First-principles data

1. GdPt2Ge (space group Pnma): PBE+U largest atomic spin magnetic moment 6.900 Bohr magnetons
2. O₅VW (space group Pmn2₁), +2.4% biaxial (001) strain at constant perpendicular cell length: LAK largest atomic spin magnetic moment 0.983 Bohr magnetons
3. CrKO₂ (space group C2/m), -1% (100) biaxial strain: GGA-PBEsol largest atomic spin magnetic moment 2.593 Bohr magnetons, strain-induced change in total energy 1.896 meV per atom, mean in-plane normal stress in the tension-positive convention -2.429 GPa
4. CoLiNbO₄ (space group P4₃22): optB88-vdW largest atomic spin magnetic moment 2.528 Bohr magnetons
5. RbV3NbO9 (space group Pmn21): r²SCAN largest atomic spin magnetic moment 1.090 Bohr magnetons
6. Cr₃HgO₈Y (space group P6₃mc): r²SCAN largest atomic spin magnetic moment 2.480 Bohr magnetons
7. NiClI, sheet, -1.2% biaxial strain in its plane: HSE (remark: doubtful) largest atomic spin magnetic moment 1.522 Bohr magnetons
8. F₇Na₂Ni₂ (space group Imma): PBE+U largest atomic spin magnetic moment 2.320 Bohr magnetons